compound	space group	system	theory	result
hexagonal HfNiP (hafnium nickel phosphide)	#187	-	r²SCAN	in-plane ρλ product 12.14 10⁻¹⁶ Ω m²; ρ0λ along c 9.734 10⁻¹⁶ Ω m²
orthorhombic MgSn2O5 (magnesium tin oxide)	#63	-	GGA-PBEsol	E_f -2.0 eV/atom
tetragonal V4Rh4Zn3In intermetallic	#107	-	r²SCAN	average DOS within approximately ±0.4 eV of the Fermi level 0.772 states/eV per atom; highest zone-center phonon frequency of the computed cell 322.3 cm-1
orthorhombic Ca3SnF2 (calcium tin fluoride)	#63	under biaxial strain of +1.6% in the (001) plane	r²SCAN	longest F bond length in the first coordination shell 2.311 Å; (001) out-of-plane strain -0.943 %